DFT results

GGA-PBEsol predicts that the (100) surface of ordered PtGe$_{0.5}$Si$_{0.5}$ in Pmma (7.5 Å thick) has a computed band gap of 0.00 eV. GGA-PBE gives PbGeSi6C6Sn2 in Pm an E$_{form}$ of 0.29 eV/atom. GGA-PBEsol predicts that a sheet of BiSbTe$_3$ has an E$_{vac}$ − E$_{VBM}$ of 5.27 eV. GGA-PBE gives the (001) surface of galena (PbS) in Fm-3m (8.9 Å thick) an electron affinity χ of 3.42 eV. In experiments on PbS (Fm-3m), the electron affinity is 4.6 eV (300 K). PET-OMAD-S (machine-learned potential) gives the (100) surface of ordered Hf$_{0.5}$Zr$_{0.5}$O$_2$ in P2$_1$ (10.1 Å thick) an E$_{surf}$ of 1.85 J m⁻². revPBE predicts that the (11-20) surface of Cs$_2$O in R-3m (10.7 Å thick) has an electron affinity χ of 1.33 eV. Experiment gives Cs2O (R-3m) an electron affinity of 0.6 eV. GGA-PBE predicts that Ti2Si3Ge in C2 has a cell volume per atom of 14.7 A^3/atom. GGA-PBE gives the (010) surface of GaAlSb2 in Cm (4.4 Å film) an E$_{vac}$ − E$_{VBM}$ of 4.98 eV. PBEsol+D3(BJ)+SOC gives the (0001) surface of 4H-Ge (19.7 Å film with H-terminated surfaces) a work function of 4.16 eV. revPBE predicts that Cu substituting for Co (next to 8 Co and 4 Ta) in TaNbCo6 in P4/mmm (16.7% Cu) (remark: doubtful: the average over energy may be far from the value at the Fermi level itself, and can even change the other way) has an electronic DOS in a window of about ±0.4 eV centered on the Fermi energy of 0.756 states/eV per atom. GGA-PBE gives CaMg$_3$F$_8$ in Pm-3m a cell volume per atom of 11.3 A^3/atom. HSEsol gives a neutral chromium monovacancy (VCr) in FeCr$_2$S$_4$ in Fd-3m (supercell of 28 atoms) a net spin magnetic moment per cell of 2.002 μB and a largest local spin magnetic moment μ$_{spin}$ of 3.557 μB. PET-OMAD-S (machine-learned potential) predicts that In$_2$AlGa$_2$As$_4$Sb in Cm has an E$_{form}$ of -0.24 eV/atom. r2SCAN+D3(BJ) predicts that a (001) film of AgCuSn (≈13 Å thick, Sn → In substitution at the outermost Sn sites) has a work function of 4.12 eV. GGA-PBE predicts that the (100) surface of InBi in P4/nmm (4.9 Å thick) (remark: doubtful: it includes the strain energy of another functional's geometry) has an E$_{surf}$ of 0.25 J m⁻². GGA-PBEsol gives Ni$_3$Pb$_2$S$_2$ in R-3m a lattice constant a of 5.559 angstrom and a cell length c of 13.52 angstrom. Experimentally, it has a = 5.576, c = 13.658 Å (β, shandite, 298 K, natural specimen, X-ray diffraction).